Simulation summary

We ran r²SCAN+D3(BJ) on BaSr2SnO in P4/mmm (remark: doubtful: it includes the strain energy of another functional's geometry) and found that its E_mix (ref. Ba3SnO and Sr3SnO, both Pm-3m) is 29.81 meV per atom.